{"formula": "β-Ga2O3", "sg": "C2/m", "case": "Li on Ga's site next to interstitial H, on the Ga site with 4 O neighbours at a mean 1.84 Å, net spin 1 μB at charge 0 and 0 μB at charge -1", "xc": "DD-r²SCAN", "remark": "such barriers missed their lab check, and real ones can be far lower", "classical barrier for electron capture at charge state 0 (configuration-coordinate diagram) [eV]": 0.61, "Marcus activation energy for electron capture by the defect in charge state 0 [eV]": 0.75}
{"formula": "bixbyite In2O3", "case": "Ti–vacancy defect pair (Ti_In–V_In), 6-fold O-coordinated In site (mean distance 2.18 Å) and 6-fold O-coordinated In site (mean distance 2.19 Å), total magnetic moment 1 μB for q = -1 and 0 μB for q = -2, metastable configuration for q = -1", "xc": "DD-r²SCAN", "remark": "one charge is never the lowest (negative U); such barriers missed their lab check, and real ones can be far lower", "classical barrier for electron capture at charge state -1 (configuration-coordinate diagram) [eV]": 0.01, "Marcus activation energy for electron capture by the defect in charge state -1 [eV]": 0.02}
{"formula": "GaN", "case": "Al–vacancy defect pair (Al_Ga–V_N), N↑ − N↓ equivalent to 1 μB at q = +2 and 0 μB at q = +1", "xc": "HSE06 hybrid DFT", "remark": "one charge is never the lowest (negative U); the pair isn't bound at some charges; from an extrapolated curve; such barriers missed their lab check, and real ones can be far lower", "classical barrier for electron capture at charge state +2 (configuration-coordinate diagram) [eV]": 0.87}
{"formula": "baddeleyite-type HfO2", "case": "C–La defect pair (C_O–La_Hf), O site, CN = 4 (Hf), d_avg = 2.20 Å, M = 1 μB (q = 0), 0 μB (q = -1)", "xc": "HSE06 hybrid DFT", "remark": "the host also self-traps holes; such barriers missed their lab check, and real ones can be far lower", "classical activation energy for hole capture at charge -1, from the CC diagram [eV]": 1.06, "non-radiative hole-capture barrier by Marcus theory, starting from charge state -1 [eV]": 0.98}
{"formula": "4H-SiC", "sg": "P6_3mc, hexagonal", "case": "N–vacancy defect pair (N_C–V_C), one C(h) and one C(k) site, total magnetic moment 0 μB in charge state +3 and 1 μB in charge state +2, metastable configuration for charge +2", "xc": "r2SCAN meta-GGA", "remark": "the pair isn't bound at some charges; from an extrapolated curve; such barriers missed their lab check, and real ones can be far lower", "classical barrier for electron capture at charge state +3 (configuration-coordinate diagram) [eV]": 1.26}
{"formula": "wurtzite AlN", "sg": "P63mc", "case": "Li on Al's site, net spin 1 μB at charge -1 and 0 μB at charge -2", "xc": "HSE06 hybrid DFT", "remark": "such barriers missed their lab check, and real ones can be far lower", "classical barrier for electron capture at charge state -1 (configuration-coordinate diagram) [eV]": 2.26, "non-radiative hole-capture barrier by Marcus theory, starting from charge state -2 [eV]": 0.30}
{"formula": "monoclinic ZrO2", "sg": "P2_1/c, monoclinic", "case": "Zr-site Tc, N↑ − N↓ equivalent to 2 μB at q = -1 and 1 μB at q = -2", "xc": "DD-r²SCAN", "remark": "the spin is unsure; such barriers missed their lab check, and real ones can be far lower", "classical barrier for electron capture at charge state -1 (configuration-coordinate diagram) [eV]": 0.00, "Marcus activation energy for electron capture by the defect in charge state -1 [eV]": 0.00}